Computed values

According to r²SCAN, a Zn atom (bonded to 5 O; to 4 O without the defect; 2.62 Å from the defect) at an O vacancy holding two H (charge 0; as two H on metals; the missing O was bonded to 1 Ga and 3 Zn; nearest metals Zn at 2.0 Å, Zn at 2.1 Å, Ga at 2.6 Å, Zn at 2.8 Å and Zn at 3.3 Å) in amorphous In-Ga-Zn oxide (In:Ga:Zn = 1:3:6) (remark: such values missed their lab check; a learned potential made the glass) has a nuclear quadrupole coupling constant C_Q of ⁶⁷Zn of -30.1 MHz and an electric-field-gradient (EFG) asymmetry η of 0.84.
At the transition-state theory on r2SCAN-D4//PBE0-D3(BJ) level, the gas-phase reaction Hf(OMe)3(OiPr) → Hf(OH)(OMe)3 + propene (remark: not checked against measurements) shows a log10[k∞(200 °C)/s⁻¹] of -13.7, a log10[k∞(300 °C)/s⁻¹] of -8.9 and a log10[k∞(400 °C)/s⁻¹] of -5.5.
At the B3LYP-D4/C-PCM with no outer waters level, the aqueous [SiF5(H2O)]⁻ ion (singlet with an octahedral ligand arrangement) shows a highest harmonic frequency of 3804 cm⁻¹.
At the rev-vdW-DF2 level, the elementary step SiCl3OCH(CH3)2* + * → SiCl2OCH(CH3)2* + Cl* on C54-TiSi2(111) with Si termination shows a Si-Cl bond length in the transition state (breaking bond) of 2.30 Å, a magnitude of the imaginary vibrational wavenumber at the saddle point, slab kept rigid of 64 cm⁻¹, a net charge on the adsorbate at the saddle point (Bader partitioning) of -0.38 e and a ZPE(TS) − ZPE(reactant state) of -0.03 eV.
At the PBE0-D3(BJ)//ωB97X-D3(BJ) level, gaseous Ru(CO)4(NMe3) (name: tetracarbonyl(trimethylamine)ruthenium) (remark: not checked against measurements) shows a vertical ionization energy of 7.64 eV, an adiabatic ionization potential of 6.69 eV, an adiabatic electron affinity (optimised anion fragmented but still loosely held together) of 1.10 eV and a vertical electron detachment energy of the weakly bound anionic fragment complex of 2.56 eV.
According to ωB97M-V/SMD//B3LYP-D4 with no outer waters, the [Zr(O2)(H2O)6]²⁺ complex in water (distorted dodecahedral, singlet, ligand bound by 2 O; ligand, in any protonation state: peroxide) has a highest occupied molecular orbital (HOMO) energy of -9.426 eV, a lowest virtual orbital energy ε_L (possibly a diffuse state) of 0.350 eV, a solvation energy ΔE_solv in implicit solvent of -1057.8 kJ mol⁻¹ and a dipole moment about the center of mass of 18.94 D.
At the r²SCAN level, an O atom (bonded to 2 In, 1 Ga and 1 Zn; 3.08 Å from the defect) at an O vacancy holding two H (charge 0; as two H on metals; the missing O was bonded to 1 In, 1 Ga and 2 Zn; nearest metals Ga at 1.9 Å, Zn at 2.2 Å, In at 2.4 Å, Zn at 2.5 Å and Ga at 3.5 Å) in a-InGaZnO4 model prepared by cooling at 3 K/ps (remark: not checked against measurements; a learned potential made the glass; with the core hole its sign may differ) shows an O 1s binding energy shift in the initial-state approximation, relative to the O mean in the pristine film of -0.03 eV and an initial-state O 1s core-level shift (CLS) from the same atom's binding energy in the pristine structure of -0.34 eV.
At the PBE0-D3(BJ) level, the gas-phase reaction Mo(MeCp)(CO)2(NO) + H2 → MoH(CO)2(NO) + MeCpH (remark: not checked against measurements) shows a reaction enthalpy at 298 K of 304.3 kJ mol⁻¹ and a reaction entropy at 298 K and 1 bar of 75 J/(mol K).